Relaxed structures from a DFT study of Mo(PhEt)2 adsorbed on Mo(110) precovered with 9.1 CO per nm²

They can include metastable forms and reference structures, such as a clean host or a free molecule. Learned potentials proposed many of the starting structures, and made any amorphous part.

A slab (C32H20Mo101O16, net moment 0.6 μB), relaxed in rev-vdW-DF2 with the first 50 atoms held:
169
Lattice="13.6343 0 0 -4.5448 12.8545 0 0 0 27.5" pbc="T T F"
Mo 0 0 6
Mo 2.727 0 6
Mo 5.454 0 6
Mo 8.181 0 6
Mo 10.907 0 6
Mo -0.909 2.571 6
Mo 1.818 2.571 6
Mo 4.545 2.571 6
Mo 7.272 2.571 6
Mo 9.998 2.571 6
Mo -1.818 5.142 6
Mo 0.909 5.142 6
Mo 3.636 5.142 6
Mo 6.363 5.142 6
Mo 9.089 5.142 6
Mo -2.727 7.713 6
Mo 0 7.713 6
Mo 2.727 7.713 6
Mo 5.454 7.713 6
Mo 8.181 7.713 6
Mo -3.636 10.284 6
Mo -0.909 10.284 6
Mo 1.818 10.284 6
Mo 4.545 10.284 6
Mo 7.272 10.284 6
Mo 0.909 1.286 8.226
Mo 3.636 1.286 8.226
Mo 6.363 1.286 8.226
Mo 9.089 1.286 8.226
Mo 11.816 1.286 8.226
Mo 0 3.856 8.226
Mo 2.727 3.856 8.226
Mo 5.454 3.856 8.226
Mo 8.181 3.856 8.226
Mo 10.907 3.856 8.226
Mo -0.909 6.427 8.226
Mo 1.818 6.427 8.226
Mo 4.545 6.427 8.226
Mo 7.272 6.427 8.226
Mo 9.999 6.427 8.226
Mo -1.818 8.998 8.226
Mo 0.909 8.998 8.226
Mo 3.636 8.998 8.226
Mo 6.363 8.998 8.226
Mo 9.089 8.998 8.226
Mo -2.727 11.569 8.226
Mo 0 11.569 8.226
Mo 2.727 11.569 8.226
Mo 5.454 11.569 8.226
Mo 8.181 11.569 8.226
Mo 2.709 0 10.44
Mo 8.145 -0.001 10.448
Mo 12.712 2.549 10.428
Mo 4.534 2.583 10.439
Mo 9.97 2.579 10.427
Mo -1.807 5.128 10.428
Mo 3.633 5.148 10.45
Mo 6.359 5.143 10.442
Mo 0.019 7.702 10.419
Mo 2.73 7.704 10.446
Mo 5.47 7.719 10.445
Mo 8.177 7.726 10.441
Mo 4.571 10.284 10.43
Mo 5.419 0.004 10.453
Mo 10.912 -0.001 10.463
Mo 1.8 2.559 10.467
Mo 7.26 2.579 10.452
Mo 0.915 5.139 10.454
Mo 9.086 5.161 10.472
Mo -2.725 7.714 10.464
Mo -0.911 10.285 10.478
Mo 1.846 10.282 10.451
Mo 7.298 10.287 10.45
Mo 9.992 10.288 10.452
Mo -4.521 12.84 10.469
Mo 0.874 1.27 12.622
Mo 11.839 1.269 12.563
Mo 10.005 6.432 12.578
Mo -1.799 8.996 12.575
Mo 9.098 9.041 12.638
Mo -0.015 11.579 12.575
Mo 2.725 11.578 12.564
Mo 5.48 11.584 12.563
Mo 3.609 1.276 12.677
Mo 6.343 1.275 12.689
Mo 9.081 1.268 12.681
Mo 2.711 3.815 12.721
Mo 10.928 3.833 12.65
Mo 0.012 3.868 12.676
Mo 5.446 3.863 12.697
Mo 8.186 3.856 12.711
Mo -0.925 6.417 12.661
Mo 1.81 6.438 12.692
Mo 4.499 6.374 12.695
Mo 0.93 9.024 12.684
Mo 3.656 9.022 12.699
Mo 6.33 9.002 12.657
Mo -2.75 11.534 12.695
Mo 8.164 11.574 12.708
Mo 7.266 6.454 12.765
C 5.295 9.912 14.215
C 10.121 0.577 14.26
C 8.407 5.834 14.344
C 0.097 9.821 14.319
C 4.273 0.488 14.398
C 7.174 0.48 14.357
C 8.996 3.158 14.442
C 11.839 3.334 14.398
C -1.884 6.721 14.394
C 6.361 7.194 14.442
C 3.44 3.171 14.507
C 0.869 4.105 14.504
C 0.938 7 14.46
C 2.768 9.404 14.482
C 6.198 3.561 14.563
C 3.704 6.266 14.567
C -2.958 9.823 14.634
H 1.321 1.204 14.711
C 9.391 9.142 14.886
H -2.087 9.211 14.908
C 8.208 9.976 14.924
C -2.821 11.264 14.99
H 9.347 8.082 15.143
C 8.328 11.426 15.088
C -4.009 12.08 15.136
H 7.273 9.518 15.227
H -1.854 11.633 15.335
O 7.406 0.086 15.44
O 10.464 0.411 15.383
H -0.372 1.152 15.376
O -0.149 10.09 15.445
O 5.242 10.265 15.355
H 7.445 11.98 15.415
O 4.438 0.179 15.523
C 0.626 0.7 15.455
O 12.008 3.095 15.537
O 8.76 5.814 15.473
O -2.221 6.861 15.514
O 9.179 2.992 15.584
O 0.736 7.164 15.6
O 6.209 7.42 15.588
O 2.595 9.576 15.623
O 3.587 3.024 15.657
O 6.387 3.493 15.709
O 1.01 4.214 15.66
O 3.515 6.204 15.713
Mo 9.609 10.342 16.707
C 1.231 1.066 16.816
H 2.229 0.626 16.948
H 1.323 2.155 16.898
H 0.562 0.714 17.612
H 6.276 11.852 17.55
H 6.295 9.277 17.686
H 10.802 7.777 17.802
H 8.298 7.854 17.819
C 8.867 8.738 18.12
C 10.294 8.689 18.117
C -2.589 9.846 18.439
H -1.499 9.823 18.38
H 4.884 11.146 18.373
C 5.972 11.282 18.439
C 6.657 9.921 18.505
C 8.166 9.93 18.473
C -3.265 11.054 18.751
C 8.94 11.091 18.758
H -2.694 11.957 18.964
H 8.432 12.032 18.969
H 6.177 11.893 19.331
H 6.362 9.403 19.437

A slab (C32H20Mo101O16), relaxed in rev-vdW-DF2 with the first 50 atoms held:
169
Lattice="13.6343 0 0 -4.5448 12.8545 0 0 0 27.5" pbc="T T F"
Mo 0 0 6
Mo 2.727 0 6
Mo 5.454 0 6
Mo 8.181 0 6
Mo 10.907 0 6
Mo -0.909 2.571 6
Mo 1.818 2.571 6
Mo 4.545 2.571 6
Mo 7.272 2.571 6
Mo 9.998 2.571 6
Mo -1.818 5.142 6
Mo 0.909 5.142 6
Mo 3.636 5.142 6
Mo 6.363 5.142 6
Mo 9.089 5.142 6
Mo -2.727 7.713 6
Mo 0 7.713 6
Mo 2.727 7.713 6
Mo 5.454 7.713 6
Mo 8.181 7.713 6
Mo -3.636 10.284 6
Mo -0.909 10.284 6
Mo 1.818 10.284 6
Mo 4.545 10.284 6
Mo 7.272 10.284 6
Mo 0.909 1.286 8.226
Mo 3.636 1.286 8.226
Mo 6.363 1.286 8.226
Mo 9.089 1.286 8.226
Mo 11.816 1.286 8.226
Mo 0 3.856 8.226
Mo 2.727 3.856 8.226
Mo 5.454 3.856 8.226
Mo 8.181 3.856 8.226
Mo 10.907 3.856 8.226
Mo -0.909 6.427 8.226
Mo 1.818 6.427 8.226
Mo 4.545 6.427 8.226
Mo 7.272 6.427 8.226
Mo 9.999 6.427 8.226
Mo -1.818 8.998 8.226
Mo 0.909 8.998 8.226
Mo 3.636 8.998 8.226
Mo 6.363 8.998 8.226
Mo 9.089 8.998 8.226
Mo -2.727 11.569 8.226
Mo 0 11.569 8.226
Mo 2.727 11.569 8.226
Mo 5.454 11.569 8.226
Mo 8.181 11.569 8.226
Mo 2.73 0.012 10.447
Mo 7.289 2.586 10.417
Mo 9.997 2.574 10.446
Mo 12.722 2.575 10.438
Mo -1.805 5.129 10.446
Mo 3.645 5.141 10.437
Mo 6.362 5.152 10.387
Mo 0.017 7.694 10.432
Mo 2.726 7.697 10.445
Mo 8.188 7.734 10.433
Mo 1.825 10.27 10.447
Mo 4.524 10.288 10.421
Mo 3.643 12.852 10.432
Mo 6.371 12.853 10.432
Mo 1.797 2.555 10.453
Mo 4.537 2.555 10.468
Mo 0.921 5.128 10.456
Mo 9.103 5.165 10.467
Mo 5.472 7.743 10.457
Mo 10.904 7.713 10.481
Mo -0.916 10.283 10.473
Mo 7.277 10.294 10.482
Mo 9.99 10.295 10.466
Mo -4.541 12.849 10.49
Mo 0.923 12.833 10.452
Mo 0.915 1.259 12.63
Mo 3.6 1.282 12.598
Mo 11.826 1.286 12.646
Mo 9.975 6.441 12.59
Mo -1.795 8.992 12.586
Mo 6.347 8.995 12.596
Mo -0.012 11.557 12.602
Mo 5.483 11.595 12.639
Mo 6.341 1.204 12.655
Mo 9.049 1.242 12.69
Mo 0.004 3.841 12.696
Mo 2.693 3.809 12.694
Mo 5.42 3.799 12.671
Mo 8.133 3.85 12.671
Mo 10.878 3.842 12.683
Mo -0.901 6.399 12.666
Mo 1.858 6.436 12.711
Mo 4.514 6.369 12.658
Mo 7.29 6.468 12.653
Mo 0.924 8.965 12.671
Mo 3.686 9.034 12.688
Mo 9.089 9.062 12.667
Mo 2.702 11.504 12.684
Mo -2.727 11.562 12.682
Mo 8.116 11.597 12.756
C 5.328 0.286 14.145
C -1.872 6.982 14.314
C 4.518 3.069 14.351
C 7.143 4.286 14.41
C 9.944 4.473 14.375
C 0.211 9.651 14.416
C 8.177 1.547 14.5
C 11.252 1.78 14.524
C 1.908 4.083 14.535
C -0.808 4.326 14.49
C 7.221 7.134 14.539
C 4.582 8.883 14.498
C 1.22 7.02 14.552
C -2.942 9.981 14.556
C 5.422 11.976 14.619
H 0.446 1.486 14.741
C 4.281 6.016 14.656
C 2.74 11.004 14.665
H -2.093 9.318 14.798
C 9.385 9.371 14.911
C -2.682 11.398 14.959
C 8.267 10.275 15.12
H 9.327 8.309 15.156
H -1.666 11.715 15.209
O 0.272 12.807 15.181
C 8.506 11.701 15.255
C -3.798 12.267 15.273
O -2.253 7.152 15.425
H 7.283 9.88 15.377
H 2.041 1.104 15.511
O 4.316 2.753 15.468
O 9.747 4.755 15.497
O -0.06 9.877 15.539
C 0.964 0.876 15.552
O 7.916 1.604 15.635
O 6.915 4.384 15.553
O -1.011 4.454 15.634
O 4.929 8.903 15.617
H 7.684 12.318 15.616
O 11.067 1.922 15.669
O 1.776 4.135 15.694
O 1.039 7.136 15.699
O 7.254 7.376 15.684
O 4.212 5.893 15.803
O 2.678 10.884 15.815
O 5.429 12.082 15.779
Mo 9.889 10.5 16.71
C 0.368 1.406 16.862
H 0.361 2.502 16.86
H 12.972 1.061 17.017
H -1.746 8.416 17.641
H 0.988 1.071 17.704
H 6.356 10.78 17.675
H 9.503 7.71 17.906
H 7.177 8.362 18.041
C -2.482 9.128 18.014
C 9.791 8.731 18.171
H -1.059 10.77 18.21
C -2.097 10.459 18.337
C 8.788 9.646 18.582
C 6.286 10.245 18.632
H 5.292 9.782 18.672
C 7.365 9.174 18.76
C 9.183 11.003 18.81
C -3.076 11.384 18.752
H -2.787 12.411 18.974
H 8.434 11.747 19.08
H 6.338 10.987 19.443
H 7.306 8.708 19.761

A slab (C32H20Mo101O16, net moment 0.2 μB), relaxed in rev-vdW-DF2 with the first 50 atoms held:
169
Lattice="13.6343 0 0 -4.5448 12.8545 0 0 0 27.5" pbc="T T F"
Mo 0 0 6
Mo 2.727 0 6
Mo 5.454 0 6
Mo 8.181 0 6
Mo 10.907 0 6
Mo -0.909 2.571 6
Mo 1.818 2.571 6
Mo 4.545 2.571 6
Mo 7.272 2.571 6
Mo 9.998 2.571 6
Mo -1.818 5.142 6
Mo 0.909 5.142 6
Mo 3.636 5.142 6
Mo 6.363 5.142 6
Mo 9.089 5.142 6
Mo -2.727 7.713 6
Mo 0 7.713 6
Mo 2.727 7.713 6
Mo 5.454 7.713 6
Mo 8.181 7.713 6
Mo -3.636 10.284 6
Mo -0.909 10.284 6
Mo 1.818 10.284 6
Mo 4.545 10.284 6
Mo 7.272 10.284 6
Mo 0.909 1.286 8.226
Mo 3.636 1.286 8.226
Mo 6.363 1.286 8.226
Mo 9.089 1.286 8.226
Mo 11.816 1.286 8.226
Mo 0 3.856 8.226
Mo 2.727 3.856 8.226
Mo 5.454 3.856 8.226
Mo 8.181 3.856 8.226
Mo 10.907 3.856 8.226
Mo -0.909 6.427 8.226
Mo 1.818 6.427 8.226
Mo 4.545 6.427 8.226
Mo 7.272 6.427 8.226
Mo 9.999 6.427 8.226
Mo -1.818 8.998 8.226
Mo 0.909 8.998 8.226
Mo 3.636 8.998 8.226
Mo 6.363 8.998 8.226
Mo 9.089 8.998 8.226
Mo -2.727 11.569 8.226
Mo 0 11.569 8.226
Mo 2.727 11.569 8.226
Mo 5.454 11.569 8.226
Mo 8.181 11.569 8.226
Mo 2.73 0.012 10.447
Mo 7.289 2.586 10.417
Mo 9.997 2.574 10.446
Mo 12.722 2.575 10.438
Mo -1.805 5.129 10.446
Mo 3.645 5.141 10.437
Mo 6.361 5.152 10.387
Mo 0.017 7.694 10.432
Mo 2.726 7.697 10.445
Mo 8.188 7.734 10.433
Mo 1.825 10.27 10.447
Mo 4.523 10.287 10.42
Mo 3.642 12.852 10.432
Mo 6.371 12.853 10.432
Mo 1.797 2.555 10.454
Mo 4.537 2.555 10.468
Mo 0.921 5.128 10.456
Mo 9.103 5.165 10.467
Mo 5.472 7.743 10.457
Mo 10.904 7.713 10.481
Mo -0.916 10.283 10.473
Mo 7.277 10.294 10.482
Mo 9.99 10.295 10.466
Mo -4.541 12.849 10.49
Mo 0.923 12.833 10.452
Mo 0.914 1.259 12.63
Mo 3.6 1.282 12.598
Mo 11.826 1.286 12.646
Mo 9.975 6.441 12.589
Mo -1.796 8.992 12.586
Mo 6.346 8.994 12.596
Mo -0.012 11.556 12.603
Mo 5.483 11.595 12.638
Mo 6.341 1.204 12.655
Mo 9.049 1.242 12.69
Mo 0.003 3.841 12.696
Mo 2.693 3.808 12.694
Mo 5.42 3.799 12.67
Mo 8.133 3.85 12.671
Mo 10.878 3.842 12.683
Mo -0.901 6.399 12.666
Mo 1.858 6.435 12.711
Mo 4.514 6.368 12.657
Mo 7.29 6.467 12.653
Mo 0.924 8.965 12.671
Mo 3.686 9.034 12.688
Mo 9.088 9.062 12.667
Mo 2.702 11.503 12.684
Mo -2.728 11.561 12.683
Mo 8.116 11.597 12.756
C 5.323 0.289 14.144
C -1.874 6.98 14.313
C 4.521 3.074 14.354
C 7.143 4.291 14.409
C 9.944 4.472 14.375
C 0.209 9.649 14.416
C 8.175 1.551 14.499
C 11.251 1.781 14.523
C 1.907 4.078 14.535
C -0.808 4.326 14.49
C 7.213 7.138 14.537
C 4.578 8.89 14.501
C 1.216 7.017 14.552
C -2.944 9.978 14.557
C 5.418 11.979 14.617
H 0.445 1.484 14.742
C 4.273 6.021 14.656
C 2.733 11.01 14.667
H -2.096 9.315 14.8
C 9.382 9.368 14.911
C -2.685 11.395 14.961
C 8.263 10.273 15.115
H 9.322 8.306 15.158
H -1.669 11.711 15.213
O 0.265 12.81 15.179
C 8.502 11.699 15.251
C -3.8 12.264 15.271
O -2.256 7.149 15.423
H 7.279 9.879 15.373
H 2.038 1.101 15.513
O 4.32 2.759 15.472
O 9.747 4.755 15.497
O -0.063 9.874 15.539
C 0.961 0.872 15.553
O 7.914 1.609 15.634
O 6.916 4.39 15.552
O -1.011 4.454 15.634
O 4.923 8.912 15.62
H 7.681 12.316 15.61
O 11.066 1.923 15.668
O 1.774 4.128 15.694
O 1.034 7.132 15.698
O 7.244 7.381 15.681
O 4.202 5.9 15.803
O 2.67 10.892 15.817
O 5.423 12.087 15.777
Mo 9.881 10.497 16.711
C 0.364 1.4 16.864
H 0.357 2.496 16.864
H 12.968 1.055 17.015
H -1.779 8.391 17.642
H 0.982 1.062 17.705
H 6.35 10.828 17.692
H 9.46 7.713 17.906
H 7.143 8.398 18.033
C -2.507 9.111 18.015
C 9.761 8.73 18.172
H -1.064 10.736 18.21
C -2.106 10.437 18.338
C 8.769 9.656 18.585
C 6.275 10.286 18.644
H 5.275 9.834 18.681
C 7.342 9.2 18.76
C 9.18 11.01 18.811
C -3.074 11.375 18.751
H -2.773 12.399 18.972
H 8.44 11.763 19.079
H 6.337 11.019 19.462
H 7.278 8.724 19.756

A slab (C32H20Mo101O16, net moment 1 μB), relaxed in rev-vdW-DF2 with the first 50 atoms held:
169
Lattice="13.6343 0 0 -4.5448 12.8545 0 0 0 27.5" pbc="T T F"
Mo 0 0 6
Mo 2.727 0 6
Mo 5.454 0 6
Mo 8.181 0 6
Mo 10.907 0 6
Mo -0.909 2.571 6
Mo 1.818 2.571 6
Mo 4.545 2.571 6
Mo 7.272 2.571 6
Mo 9.998 2.571 6
Mo -1.818 5.142 6
Mo 0.909 5.142 6
Mo 3.636 5.142 6
Mo 6.363 5.142 6
Mo 9.089 5.142 6
Mo -2.727 7.713 6
Mo 0 7.713 6
Mo 2.727 7.713 6
Mo 5.454 7.713 6
Mo 8.181 7.713 6
Mo -3.636 10.284 6
Mo -0.909 10.284 6
Mo 1.818 10.284 6
Mo 4.545 10.284 6
Mo 7.272 10.284 6
Mo 0.909 1.286 8.226
Mo 3.636 1.286 8.226
Mo 6.363 1.286 8.226
Mo 9.089 1.286 8.226
Mo 11.816 1.286 8.226
Mo 0 3.856 8.226
Mo 2.727 3.856 8.226
Mo 5.454 3.856 8.226
Mo 8.181 3.856 8.226
Mo 10.907 3.856 8.226
Mo -0.909 6.427 8.226
Mo 1.818 6.427 8.226
Mo 4.545 6.427 8.226
Mo 7.272 6.427 8.226
Mo 9.999 6.427 8.226
Mo -1.818 8.998 8.226
Mo 0.909 8.998 8.226
Mo 3.636 8.998 8.226
Mo 6.363 8.998 8.226
Mo 9.089 8.998 8.226
Mo -2.727 11.569 8.226
Mo 0 11.569 8.226
Mo 2.727 11.569 8.226
Mo 5.454 11.569 8.226
Mo 8.181 11.569 8.226
Mo 5.452 0.003 10.44
Mo 8.161 0.018 10.448
Mo 7.276 2.571 10.445
Mo 12.691 2.554 10.428
Mo 0.909 5.177 10.416
Mo 6.394 5.158 10.429
Mo -0.003 7.71 10.433
Mo 5.436 7.685 10.406
Mo -0.906 10.273 10.437
Mo 1.809 10.298 10.422
Mo 7.292 10.319 10.417
Mo -1.801 12.84 10.441
Mo 0.028 0.001 10.467
Mo 10.886 0 10.464
Mo 1.806 2.575 10.495
Mo 4.557 2.559 10.455
Mo 9.982 2.583 10.45
Mo -1.805 5.13 10.459
Mo 3.624 5.115 10.468
Mo 9.113 5.132 10.454
Mo -2.71 7.696 10.459
Mo 2.738 7.735 10.456
Mo 8.184 7.723 10.506
Mo -3.624 10.252 10.463
Mo 4.548 10.285 10.5
Mo 0.893 1.28 12.608
Mo 3.629 1.251 12.636
Mo 11.813 1.29 12.591
Mo 2.693 3.864 12.605
Mo 1.822 6.447 12.614
Mo 4.557 6.424 12.601
Mo 7.248 6.411 12.588
Mo 0.925 8.981 12.647
Mo 3.621 9.004 12.603
Mo 9.093 8.988 12.604
Mo 5.463 11.586 12.6
Mo 8.17 11.555 12.598
Mo 6.381 1.278 12.714
Mo 9.07 1.279 12.698
Mo 5.41 3.813 12.66
Mo 10.88 3.828 12.707
Mo 8.155 3.863 12.688
Mo -0.909 6.418 12.704
Mo 10.012 6.419 12.71
Mo -1.789 8.999 12.695
Mo 2.714 11.55 12.703
Mo -2.72 11.559 12.684
Mo 0.025 11.575 12.665
Mo 0.008 3.852 12.771
Mo 6.348 9.003 12.778
C 4.416 2.786 14.045
C 0.868 5.099 14.098
C 5.438 7.814 14.113
C 7.176 10.185 14.199
C -0.741 2.669 14.254
C 9.019 7.059 14.349
C 9.989 0.638 14.385
C 7.229 4.357 14.42
C 3.449 10.791 14.428
C -3.453 12.422 14.354
C -2.603 9.619 14.452
C 7.016 0.846 14.586
C 10.171 4.152 14.583
C -1.594 6.784 14.577
C -0.4 11.999 14.594
C 0.649 9.074 14.674
O 3.692 2.109 14.805
O 1.458 5.759 14.951
O 4.907 7.148 14.988
O 7.548 10.706 15.21
O 12.69 2.255 15.352
O 8.631 7.296 15.434
O 10.331 0.355 15.471
O 6.925 4.585 15.533
O 3.755 10.47 15.514
O -3.673 12.778 15.454
O -2.897 9.734 15.58
O 7.167 0.744 15.741
O 9.996 4.226 15.732
O -1.773 6.862 15.726
O -0.54 12.157 15.738
O 0.56 9.098 15.828
H 4.403 4.656 15.924
H 2.266 3.367 16.205
C 3.79 4.798 16.813
H 4.747 1.208 17.044
C 2.575 4.078 16.972
H 2.398 0.518 17.488
H -0.277 4.092 17.608
H 0.546 2.548 17.663
H 6.645 2.695 17.703
H 5.173 6.214 17.714
C 4.23 5.681 17.833
C 4.788 1.613 18.055
C 1.766 4.23 18.135
C 0.446 3.503 18.203
H -0.672 11.492 18.324
C 5.869 2.457 18.432
H -2.399 11.128 18.504
C 2.604 0.399 18.562
Mo 3.918 3.594 18.736
C -1.59 11.786 18.851
C 3.722 1.323 18.965
C 3.455 5.822 19.015
H 1.685 0.677 19.102
C 2.238 5.097 19.166
H 12.592 2.67 19.527
C -0.123 3.265 19.598
C 5.894 3.045 19.726
H 3.804 6.467 19.821
H -1.439 11.619 19.928
H 6.696 3.73 19.999
H -0.381 4.206 20.105
H 1.67 5.197 20.09
H 0.588 2.718 20.236
C 3.772 1.907 20.266
C 4.842 2.768 20.647
H 2.951 1.726 20.962
H 4.839 3.237 21.631

A slab (C32H20Mo101O16, net moment 0.4 μB), relaxed in rev-vdW-DF2 with the first 50 atoms held:
169
Lattice="13.6343 0 0 -4.5448 12.8545 0 0 0 27.5" pbc="T T F"
Mo 0 0 6
Mo 2.727 0 6
Mo 5.454 0 6
Mo 8.181 0 6
Mo 10.907 0 6
Mo -0.909 2.571 6
Mo 1.818 2.571 6
Mo 4.545 2.571 6
Mo 7.272 2.571 6
Mo 9.998 2.571 6
Mo -1.818 5.142 6
Mo 0.909 5.142 6
Mo 3.636 5.142 6
Mo 6.363 5.142 6
Mo 9.089 5.142 6
Mo -2.727 7.713 6
Mo 0 7.713 6
Mo 2.727 7.713 6
Mo 5.454 7.713 6
Mo 8.181 7.713 6
Mo -3.636 10.284 6
Mo -0.909 10.284 6
Mo 1.818 10.284 6
Mo 4.545 10.284 6
Mo 7.272 10.284 6
Mo 0.909 1.286 8.226
Mo 3.636 1.286 8.226
Mo 6.363 1.286 8.226
Mo 9.089 1.286 8.226
Mo 11.816 1.286 8.226
Mo 0 3.856 8.226
Mo 2.727 3.856 8.226
Mo 5.454 3.856 8.226
Mo 8.181 3.856 8.226
Mo 10.907 3.856 8.226
Mo -0.909 6.427 8.226
Mo 1.818 6.427 8.226
Mo 4.545 6.427 8.226
Mo 7.272 6.427 8.226
Mo 9.999 6.427 8.226
Mo -1.818 8.998 8.226
Mo 0.909 8.998 8.226
Mo 3.636 8.998 8.226
Mo 6.363 8.998 8.226
Mo 9.089 8.998 8.226
Mo -2.727 11.569 8.226
Mo 0 11.569 8.226
Mo 2.727 11.569 8.226
Mo 5.454 11.569 8.226
Mo 8.181 11.569 8.226
Mo -0.001 0.017 10.429
Mo 2.737 0.025 10.444
Mo 5.462 0.011 10.422
Mo 10.015 2.552 10.439
Mo 6.345 5.135 10.443
Mo -1.798 5.162 10.437
Mo 2.731 7.705 10.427
Mo 10.883 7.721 10.423
Mo -0.935 10.292 10.416
Mo 4.579 10.278 10.443
Mo 7.286 10.259 10.435
Mo 9.993 10.291 10.449
Mo 6.36 12.841 10.446
Mo -0.901 2.583 10.465
Mo 1.817 2.6 10.465
Mo 4.552 2.577 10.48
Mo 7.3 2.563 10.457
Mo 0.913 5.134 10.463
Mo 9.071 5.122 10.459
Mo 3.615 5.154 10.469
Mo 0 7.72 10.476
Mo 5.443 7.691 10.466
Mo 8.165 7.721 10.454
Mo 1.821 10.281 10.463
Mo 3.614 12.852 10.464
Mo 3.647 1.3 12.611
Mo 8.19 3.821 12.578
Mo 5.424 3.855 12.584
Mo -0.922 6.439 12.569
Mo 4.515 6.392 12.61
Mo 0.899 9.004 12.58
Mo 2.714 11.537 12.598
Mo 5.469 11.547 12.588
Mo 8.147 11.524 12.65
Mo 0.018 11.607 12.608
Mo 9.125 1.211 12.696
Mo 0.923 1.259 12.669
Mo 11.857 1.292 12.714
Mo 2.749 3.832 12.711
Mo 10.848 3.798 12.666
Mo 0.046 3.911 12.683
Mo 1.819 6.417 12.669
Mo 7.237 6.359 12.699
Mo 10 6.422 12.659
Mo -1.815 9.028 12.678
Mo 3.615 9.008 12.668
Mo 9.081 8.979 12.689
Mo -2.757 11.569 12.678
Mo 6.398 1.282 12.773
Mo 6.325 8.956 12.787
C 10.06 0.386 14.332
C 2.028 0.695 14.282
C 5.355 2.139 14.297
C 2.599 9.445 14.338
C 7.334 0.571 14.435
C 7.784 5.384 14.369
C 10.828 5.762 14.363
C -0.817 8.598 14.361
C 5.308 9.787 14.375
C 12.839 1.071 14.47
C 10.564 3.065 14.518
C 7.018 8.024 14.49
C 9.807 8.351 14.483
C -2.391 10.848 14.544
C 0.357 5.696 14.567
C 8.257 10.971 14.613
C 0.336 11.709 14.621
H 4.791 6.276 14.698
H -0.517 6.322 14.81
C 1.644 6.371 14.932
C 0.167 4.279 14.963
C 1.356 3.504 15.2
H -0.824 3.889 15.206
H 1.615 7.422 15.219
C 2.654 4.131 15.286
C 2.805 5.572 15.297
O 10.279 0.062 15.439
O 2.423 0.667 15.401
O 5.104 2.365 15.437
O 7.984 4.912 15.429
H 1.264 2.472 15.513
O 11.105 5.667 15.509
O -0.49 8.457 15.487
O 2.285 9.564 15.471
O 5.114 10.079 15.498
O 7.517 0.263 15.55
O 13.051 1.048 15.626
H 3.478 3.513 15.642
C 4.117 6.238 15.614
O 7.134 7.882 15.649
O 9.994 8.211 15.627
O 10.443 2.881 15.668
O -2.328 10.702 15.695
O 8.243 10.804 15.758
O 0.446 11.77 15.768
H 3.931 7.292 15.874
H 5.331 4.563 16.339
Mo 1.152 5.174 16.747
C 4.986 5.551 16.667
H 5.871 6.164 16.872
H 11.322 4.332 17.516
H 4.426 5.421 17.602
H 12.475 2.052 17.789
H -1.288 6.652 17.791
H 0.848 7.941 18.024
C -0.381 6.141 18.12
C 0.832 6.875 18.259
C 11.859 4.047 18.433
C -0.439 4.745 18.448
H 10.866 2.133 18.509
C 11.887 2.531 18.584
C 2.021 6.208 18.62
H 2.956 6.765 18.685
C 0.77 4.079 18.753
C 2.008 4.793 18.799
H 0.767 3.003 18.928
H 2.931 4.258 19.023
H 11.273 4.495 19.258
H 12.297 2.223 19.557
